According to r2SCAN, TiPd8 (I4/mmm) has a K$_{0}$ of 189 GPa.
According to r2SCAN, bismuth platinum oxide (BiPt$_{3}$O$_{6}$) (Cmmm, orthorhombic) has a K$_{0}$ of 207 GPa.